Calculated properties

| crystal | symmetry | functional | mean distance from Ta to its 10 nearest neighbours [Å] |
|---|---|---|---|
| TaMo2Si4 | Amm2 | DFT-r2SCAN | 2.681 |